First-principles data

cubic caesium calcium chloride
functional: B3PW91
calculated band gap: 7.05 eV

LiAsF6 (Fm-3m)
functional: r²SCAN
mean atomic volume: 13.2 Å³/atom

ordered Si0.5Sn0.5 (P6_3mc), under biaxial strain of -1% in the (0001) plane
functional: r²SCAN
mean atomic volume: 26.8 Å³/atom

AgRbS (P6_3/mmc)
functional: LDA
remark: without LO-TO splitting
highest phonon wavenumber at q = 0 (without LO–TO splitting): 226 cm⁻¹